With r²SCAN+rVV10, we obtain for the band of the rock of CH3 bonded to N (mixed with the antisymmetric deformation of CH3 bonded to N; the higher in wavenumber of 2 such; 3 modes per cell) at the reacting site after the step Al-O-H* + Hf(NMe2)4 → Al-O-Hf(NMe2)3* + HNMe2 (earlier: AlMe3 monomer binds at O-H and loses Me as CH4, then H2O replaces the grafted group's Me with OH, releasing CH4 (twice)) on α-cristobalite SiO2(101) with a single-silanol density of 4.9 nm⁻² (in-plane cell area of 1.6 nm²) (remark: not checked against measurements; the product may have lower forms) an infrared intensity (per cell, field normal to the surface) of 37 km/mol.